According to r2SCAN, the tetragonal yttrium sulfide fluoride (101) surface (top layer S, then F) has a surface formation energy of 1.07 J/m2.

At the r2SCAN level, a neutral vacant aluminum site (VAl) in Al2Au3Sr (Pnma, #62) (Al-rich conditions) (remark: ends as Au on Al's site beside a vacancy of Au) shows an unrelaxed E_form of 1.91 eV.